Computed values

According to r²SCAN+rVV10, BaGeSe₃ (P2₁/c) has a ΔEf of -1.22 eV per atom.
At the r2SCAN level, BaAu₂GaSn intermetallic (I4̄m2) shows an average volume per atom of 24.9 Å^3/atom.
According to r2SCAN, calcium manganese sulfide (CaMn₄S₈) (R3̄m) has a shortest Mn–S bond length of 2.37 Å and a shortest Ca–S bond length of 2.80 Å.
According to r2SCAN, TiNbFe₂ intermetallic (P4/mmm) has a reflectivity for light of wavelength 450 nm of 51 %, a reflectivity for light of wavelength 550 nm of 52 %, a reflectivity for light of wavelength 633 nm of 52 % and a reflectivity for light of wavelength 650 nm of 52 %.